Calculated properties

PET-MAD-S 1.6+D3(BJ) (machine-learned potential) run on C28H30O2S2 in P-1 finished: lowest optical phonon at the zone centre (negative if imaginary) = 31.25 cm⁻¹